Computed values

According to G0W0+BSE, Mg$_2$Ti$_2$Ir$_2$InAl [P$\bar{4}$m2, #115] ((001) biaxial strain, ε$_∥$ = +1%, ε$_⊥$ = 0) has a median photon energy hν for optical transitions of 2.594 eV. At the HSE06+BSE level, Ga$_2$Al$_2$NAs$_3$ [P$\bar{4}$m2, #115] ((001)-plane biaxial strain: +2.25%) shows a median photon energy hν for optical transitions of 4.478 eV.